Calculated properties

Ir2CoAl (P3m1), (11-20) face, 5.4 Å thick / PBEsol / density of states within about 0.2 eV of the Fermi level 1.257 states/eV per atom / spin polarisation near the Fermi level -22.30 % / largest spin moment on one atom 1.468 μB
CaMgLaAg (P4mm), (110) face, 10.6 Å thick / r2SCAN+SOC / density of states within about 0.2 eV of the Fermi level 0.868 states/eV per atom
PdAl, film with its surfaces parallel to the (110) planes, about 10 Å thick, with gallium in place of the outermost aluminum / PBEsol (remark: doubtful) / density of states within about 0.2 eV of the Fermi level 0.432 states/eV per atom
MnFe3 (P4/mmm), (110) face, 5.9 Å thick / GAM / density of states within about 0.2 eV of the Fermi level 1.054 states/eV per atom / spin polarisation near the Fermi level -67.42 % / largest spin moment on one atom 3.429 μB